Compound  Space group  Method  Remark  Magnetic moment [μB/atom]
Ba$_3$FeWN$_5$  P$\bar{1}$  r2SCAN  -  0.00
Sr$_2$Pr$_2$FeGa$_2$ReO$_{12}$  C2/c  r2SCAN  4f moments left out  0.00
RbK5Si6B18  Cm  r2SCAN  -  0.00
Na$_2$NiSc$_2$O$_5$  R3m  r2SCAN  the magnetic order is undecided  0.20
MoAl4C3  P63/mmc  r2SCAN  the magnetic order is undecided  0.08
CrTiF8 (chromium titanium fluoride)  No. 2  r2SCAN+U+rVV10  -  0.00
Sc$_2$WN$_4$  Imma  r2SCAN+rVV10  -  0.00
GeTc$_2$O$_6$  P$\bar{3}$1m  HSE06  -  0.00